Simulation summary

Calculations on the etch step (*N)2(*NH)SiCl + HF(g) + H2O(g) → (*N)2(*NH)SiF + HCl(g) + H2O(g) (HF replacing Cl, with H2O as the proton's relay) on β-Si3N4(0001) with 6.0 Cl and 6.0 NH per nm² (1.50 nm² cell) with r²SCAN+rVV10 (remark: one edge is a state of the slab's back) yield a vacuum-referenced energy of the slab's lowest unoccupied state after reaction and desorption of any volatile product of -1.82 eV.